formula	system	method	remark	O 1s chemical shift in binding energy, referenced to the average of all O sites in the defect-free film [eV]
glassy InGaZnO₄	O atom (neighbours Ga at 1.87 Å (which has 4 O), In at 2.07 Å (5 O), In at 2.13 Å (4 O); 3.26 Å from the defect) at an O vacancy (charge 0; the missing O was bonded to 2 In and 1 Ga; nearest metals In at 1.9 Å, In at 1.9 Å, Ga at 3.0 Å, In at 3.1 Å and Ga at 3.5 Å)	LAK ΔSCF on r2SCAN geometries	not checked against measurements; a learned potential made the glass	-0.46